Q: What does DFT-PBE give for LiAgClBr (space group P4/mmm) (-1.2% (100) biaxial strain)?
A: The theoretical smallest direct gap is 3.138 eV.